Computed values

## SrRuO$_3$/t-BaTiO$_3$ (P4mm)/SrRuO$_3$ (001) junction with SrO-terminated electrodes at zero bias (short circuit), 17 cation planes thick, ending in TiO2, cubic perovskite SrRuO3 strained to fit the film, abrupt single-domain model, with Hf in place of all the outermost cations at its top interface, polarized away from the top interface, planes counted from the interface that the polarization points away from
r²SCAN+rVV10 results
remark: not checked against measurements
N(E$_F$) in cation plane 13: 0.00030 per eV per cation
N(E$_F$) in cation plane 14: 3.1e-05 per eV per cation
N(E$_F$) in cation plane 15: 0.0045 per eV per cation
N(E$_F$) in cation plane 16: 0.0012 per eV per cation
N(E$_F$) in cation plane 17: 0.070 per eV per cation